DFT results

AM05 run on Mn3Sn [Pm-3m] (remark: not the ground state) finished: magnetic moment = 2.37 μB/atom
DFT-HSE06 run on SrSWO6 [P3] finished: formation energy = -2.06 eV/atom
AM05 run on IrNiGe [P4/nmm] finished: volume = 13.0 Å³/atom
DFT-PBEsol run on Be3N2 [P63/mmc], +2.4% biaxial strain in the (0001) plane finished: lowest optical phonon at the zone centre (negative if imaginary) = 189.6 cm⁻¹
HSE06+D3(BJ) run on PdNb2S4Se2 [C2/m], +1% uniaxial strain along [010] finished: volume = 18.8 Å³/atom
DFT-HSE06 run on Ba3Hf2TiO9 [P-3m1] finished: density = 7.681 g/cm³, mean distance to the nearest neighbour = 2.195 Å, lattice constant a = 5.806 Å, lattice constant c = 7.116 Å, mean distance from the Ti site to its 6 nearest neighbours = 1.985 Å
DFT (LDA) run on InZr6Al [P4/mmm] finished: formation energy = -0.33 eV/atom
DFT-PBEsol run on HfZr2Pd [P4/mmm] finished: resistivity times mean free path, ρλ (in the basal plane) = 11.26 10⁻¹⁶ Ω m², Poisson's ratio (Hill average) = 0.327, longitudinal speed of sound in a polycrystal = 4.431 km/s, transverse speed of sound in a polycrystal = 2.248 km/s, elastic Debye temperature = 277.3 K
DFT-PBEsol run on TaW2Mo [Immm], at 8 GPa finished: density of states within about 0.2 eV of the Fermi level = 0.388 states/eV per atom, mean Fermi velocity = 8.077 10⁵ m/s
DFT-r2SCAN run on HfZrNbN2 [R3m] finished: lattice constant a = 3.191 Å, lattice constant c = 23.00 Å, density = 9.595 g/cm³, mean distance to the nearest neighbour = 2.236 Å
DFT-PBEsol run on CsVI6 [C2/m] finished: volume = 40.6 Å³/atom
DFT-PBEsol run on Cu5In [C2/m] finished: formation energy = 0.03 eV/atom
vdW-DF-C09 run on Mo4Rh [R-3m] (remark: doubtful: it includes the strain energy of another functional's geometry) finished: formation energy = 0.10 eV/atom
DFT-HSE06 run on Y2AgP2O [C2/m] finished: electron effective mass = 0.28 m_e
DFT-PBEsol run on ScWN3 [Ama2] finished: hole mass (harmonic mean over directions) = 0.710 m_e, shear modulus (Hill average) = 65.14 GPa, Young's modulus (Hill average) = 169.4 GPa, Poisson's ratio (Hill average) = 0.300, longitudinal speed of sound in a polycrystal = 5.750 km/s
DFT-r2SCAN run on Rb2TeBr4 [I4/mmm], on the lattice of Rb2SeBr4 (remark: without LO-TO splitting) finished: highest zone-center phonon = 161 cm-1
r2SCAN+rVV10 run on LaMnBiO6 [P312] (remark: not the ground state) finished: electron effective mass = 0.65 m_e
DFT-r2SCAN run on CuScCl4 [I-4], on the lattice of CuInCl4 finished: lowest optical phonon at the zone centre (negative if imaginary) = 58.38 cm⁻¹, mean electronic relative permittivity = 3.402, long-wavelength refractive index (mean over directions) = 1.845, birefringence (extraordinary less ordinary index) = 0.138
DFT-PBEsol run on Ca2BiNbO6 [R-3] finished: elastic constant C13 = 77.56 GPa, elastic constant C33 = 177.7 GPa, elastic constant C44 = 59.82 GPa, Poisson's ratio (Hill average) = 0.297, longitudinal speed of sound in a polycrystal = 6.124 km/s, transverse speed of sound in a polycrystal = 3.291 km/s
DFT-PBEsol run on Zr3CoAu5Al3 [Imm2] finished: formation energy = -0.58 eV/atom
DFT (LDA) run on LaAgOSe [P4/nmm] finished: calculated smallest direct gap = 1.042 eV
DFT-PBEsol run on Mn2PtB2 [Cmmm] (remark: doubtful: it relaxed to a cell whose proportions differ from the given one's by over 8%) finished: lowest optical phonon at the zone centre (negative if imaginary) = 122.0 cm⁻¹
DFT-r2SCAN run on CV2 [P-3m1] finished: density of states within about 0.4 eV of the Fermi level = 0.522 states/eV per atom
DFT-HSE06 run on Ni5Sn [Cmmm] (remark: doubtful) finished: volume = 12.5 Å³/atom